Crystal, Functional, Remark, Result
"crystalline TaTi deposited on a-ZrO₂, with 2 interfacial O atoms per nm²", r2SCAN with HSE06 band edges, a learned potential made the glass; doubtful, Schottky barrier height for holes 4.096 eV
F-43m BN(110) on Fm-3m Ni(110), r2SCAN+rVV10, this method missed its lab check, out-of-plane static permittivity of the film's bulk crystal 6.94; electronic contribution to the film material's bulk dielectric constant along the normal 4.47
junction between PbZr₀.₅Sn₀.₅O₃ and PbZrO₃ (substrate: PbZrO₃(001)), a dielectric-dependent hybrid + spin-orbit coupling, -, valence band offset E_v(first layer) − E_v(second layer) -0.118 eV; computed E_g(first layer) 3.312 eV; computed E_g(second layer) 3.495 eV
a-Ga₀.₉Y₀.₁O₀.₉₁N₀.₃₉/monolayer WSe₂ interface, r2SCAN with hybrid band edges, a learned potential made the glass; this method failed its lab check, conduction-band offset ΔE_c (insulator relative to the semiconductor) -0.266 eV; valence-band offset ΔE_v (barrier for holes) 2.03 eV
KPrTe₂ (0001) with a PtS₂ (0001) overlayer, r2SCAN+rVV10, -, work per unit area to separate the interface into two free surfaces 0.30 J/m^2; shortest interatomic distance across the interface 3.16 Å; interface dipole potential 2.55 eV
ZrPd₃/AlGaN₂ (000-1) metal-semiconductor junction, r2SCAN with HSE06 band edges, this method failed its lab check, Schottky barrier height for electrons 1.98 eV; Schottky barrier height for holes 2.20 eV
KH (100) with a SrTiO₃ (100) overlayer, r2SCAN+rVV10, -, work per unit area to separate the interface into two free surfaces 1.78 J/m^2; shortest interatomic distance across the interface 1.97 Å; interface dipole potential 1.99 eV
Pm-3m ZrRh3(111) on P63/mmc Zr2InN(0001), r2SCAN+rVV10, -, work per unit area to separate the interface into two free surfaces 5.07 J/m^2; shortest interatomic distance across the interface 2.57 Å; contact potential difference Φ(film) − Φ(substrate) -0.12 eV